First-principles data

compound	space group	functional	elastic shear modulus [GPa]	tensile modulus [GPa]
V4Pt2C3	P-3m1	r²SCAN	135	348
Cr2Zr2SiO12	Pbcn	r²SCAN	28	69
LaNi4Ir	Cmmm	r²SCAN	70	183
Y2Ir6B	Fm-3m	r²SCAN	123	314
BiGa(BO3)2	R-3c	r²SCAN	53	143
LiMgOF	Pnma	r²SCAN	61	148
TlGe2PH4Cl6	P21	r2SCAN+rVV10	6	16
Ba6Ti3Te2O18	Imm2	r²SCAN	57	138